First-principles data

Compound; Symmetry; System; Functional; Remark; Surface energy [J/m2]
V3SiC; Pnma; (001) surface, 16.7 Å film; vdW-DF3-opt2; doubtful: it includes the strain energy of another functional's geometry; 3.01
Au3Sn2Bi2(110) surface; No. 12; 4.0 Å thick film; r2SCAN meta-GGA; -; 0.46
Ta2SnO6(110) surface; No. 12; 14.1 Å thick film; HSE06 hybrid DFT; doubtful: the cells may differ in a second way, such as a distortion that only some of them made, so their differences needn't come from the stated change; 0.47
La2Y3; R-3m; (0001) surface, 14.5 Å film; PET-OMAD-S (machine-learned potential); -; 0.80
Ag3GeS4(010) surface; No. 31; 13.6 Å thick film; GGA-PBEsol; -; 0.18
Ti3AuAl2; P4/mmm; (110) surface, 8.0 Å film; HSE06 hybrid DFT; doubtful: it includes the strain energy of another functional's geometry; 1.82
Cu4ZrS4(001) surface; No. 121; 5.3 Å thick film; r2SCAN meta-GGA; -; 0.37
post-perovskite MgGeO3; Cmcm; (110) surface, 8.1 Å film; HISS+SOC; doubtful: it includes the strain energy of another functional's geometry; 1.60
RuCuZn2(11-20) surface; No. 166; 13.4 Å thick film; r²SCAN+D3(BJ); doubtful: it includes the strain energy of another functional's geometry; 2.16
HfPdSi(001) surface; No. 62; 3.8 Å thick film; r2SCAN meta-GGA; -; 2.35
rock-salt NaH(001) surface; -; 9.6 Å thick film; PET-OMAD-S (machine-learned potential); -; 0.22
YAuCuIn(110) surface; No. 216; 7.1 Å thick film; r²SCAN+SOC; doubtful: it includes the strain energy of another functional's geometry; 1.14
GaAl3P2Sb2(010) surface; No. 8; 4.1 Å thick film; SevenNet-l3i5+D3(BJ) (machine-learned potential); -; 0.71
PbClI(100) surface; No. 129; 9.5 Å thick film; r2SCAN meta-GGA; -; 0.06
Sc6C2Bi3; I4/mmm; (101) surface, 13.0 Å film; r2SCAN meta-GGA; -; 0.98
CaIrP(001) surface; No. 198; 12.3 Å thick film; GGA-PBEsol; -; 1.51